Q: What does r²SCAN+rVV10 give for W(NtBu)2(NMe2)2 adsorbed on amorphous HfO2 with 6.7 OH per nm² (coverage 0.42 per nm², intact) (remark: one small patch, and a learned potential made the glass; at best metastable, as a reacted form is lower in r2SCAN+rVV10)?
A: The distortion energy of the surface on adsorption is 0.65 eV, the E_def(adsorbate) is 1.29 eV, the ΔE_int of the deformed adsorbate and slab is -3.56 eV and the ΔEc,nl on adsorption (nonlocal dispersion term) is -1.13 eV.

Task: estimate the r²SCAN+rVV10 result for HfI4 adsorbed on bare Ir(111) (coverage 0.98 per nm², intact) (remark: partly dissociated, with a bond stretched by over 18%; at best metastable, as a reacted form is lower in r2SCAN+rVV10).
Answer: net atoms-in-molecules (Bader) charge on the adsorbate 0.67 e and ΔΦ -1.16 eV

Task: estimate the r²SCAN+rVV10 result for SiF2-adsorbed hydroxylated anatase TiO2 (001) surface, 4.7 terminal OH groups/nm² (non-dissociative adsorption, θ = 0.78 nm⁻²) (remark: the gap nearly closes, so it's sensitive to the cell and method; the real surface's reconstruction is left out; a bond of the surface opens).
Answer: shortest bond from adsorbate Si to surface O 1.71 angstrom and maximum change in Si–F bond length upon adsorption -0.018 angstrom

Q: What does DD-PBE0 on HSE06 geometries give for the titanium-hydrogen pair (Ti_Si–H_i) in beta-Si3N4 (space group P63/m) (charge -2, spin 1/2, about Cs symmetry, nucleus: N with 2 Si at 1.62 to 1.67 Å and 1 Ti at 1.98 Å, 1.98 Å from the atom with the most spin, mean of 2 alike)?
A: The isotropic hyperfine parameter A_iso of ¹⁴N is -2.78 MHz, the ¹⁴N anisotropic hyperfine constant b (A∥ = a + 2b) is 1.32 MHz, the ¹⁴N quadrupole coupling constant e²qQ/h is 1.22 MHz and the atomic spin population (Voronoi partitioning) is 0.032 electrons.